DFT results

- bare MgO(100), ordered monolayer of the carboxylic acid C13H26O2 (R-COOH → RCOO* + H*, R = dodecyl, H* on a surface anion), 4.55 molecules per nm², 2 per cell: optB88-vdW on rev-vdW-DF2 geometries (remark: not checked against measurements) reaction energy per molecule relative to the uncoated surface and gas-phase molecules (negative = favorable) -2.95 eV
- TiB2(0001)/w-Zn0.67Mg0.33O(0001)/TiB2(0001) junction in short circuit with Ti termination of both electrodes, 8 cation planes thick, ordered alloy with zigzag chains of the rarer cation, AlB2-type TiB2 strained to fit the film, single domain: r2SCAN+rVV10 (remark: not checked against measurements) mean out-of-plane polar cation–anion off-centring in the bulk material 0.61 Å